Compound, Space group, System, Theory, E_strain [meV/atom], Average of the two in-plane principal stresses (tension taken as positive) [GPa]
PtCu₃Sn₄, P2/m, +2% biaxial strain in the (010) plane, PET-OMat-S (machine-learned potential), 4.863, 1.843
InBP₂, P4̄m2, "+4.5% biaxial strain in the (001) plane, other dimensions held", PET-OMAD-S (machine-learned potential), 43.50, 8.056
Ni₉Ga₃C, P4/mmm, "+1.5% biaxial strain in the (001) plane, other dimensions held", PBE, 5.996, 5.518
BiSbSe₂Te, R3m, -1.5% biaxial strain in the (0001) plane, revPBE+D3, 3.418, -1.214
Ti₂Nb₂CN₃, Pmmm, +1% biaxial strain in the (100) plane, PET-OMAD-S (machine-learned potential), 3.398, 5.287
In₃AsSb₂, I4̄m2, +2.25% biaxial strain in the (001) plane, PBE, 5.861, 1.205
KCdSb, P4/nmm, -2% biaxial strain in the (001) plane, PET-MAD-S 1.6 (machine-learned potential), 3.766, -0.990
TiWO₅, Amm2, +3.6% biaxial strain in the (001) plane, PET-OMat-S (machine-learned potential), 48.89, 15.08